PbSiO4 (P2/c)
functional: DFT (r2SCAN)
shear modulus (Hill average): 87.42 GPa
Young's modulus (Hill average): 228.1 GPa
Poisson's ratio (Hill average): 0.304
longitudinal speed of sound in a polycrystal: 6.280 km/s
transverse speed of sound in a polycrystal: 3.329 km/s
elastic Debye temperature: 505.9 K

GaAl₃N₃As (Pm, no. 6), uniaxial strain ε = +0.8% along [100]
functional: DFT-LDA
volume: 13 Å³/atom

CaIrRh (Imma, no. 74)
functional: MACE-MPA-0 (machine-learned potential)
remark: without LO-TO splitting
top optical phonon: 209 cm-1

Ca₃CoC₄ (C2/m, no. 12)
functional: DFT (r2SCAN)
lowest optical phonon at the zone centre (negative if imaginary): 83.20 cm⁻¹

stannite Ag₂ZnGeS₄
functional: DFT (PBEsol)
volume: 21 Å³/atom

Al2ZrTi (P4mm)
functional: hybrid DFT (HSE06)
lowest optical phonon at the zone centre (negative if imaginary): 133.7 cm⁻¹

PdIn₂ (Fm3̄m, no. 225)
functional: HISS
elastic constant C44: 28.66 GPa
Poisson's ratio (Hill average): 0.362
longitudinal speed of sound in a polycrystal: 3.847 km/s
transverse speed of sound in a polycrystal: 1.789 km/s
elastic Debye temperature: 215.3 K

Ga₃AlBAs₅ (R3m, no. 160)
functional: hybrid DFT (HSE06)
remark: doubtful: it includes the strain energy of another functional's geometry
energy of formation: -0.3 eV/atom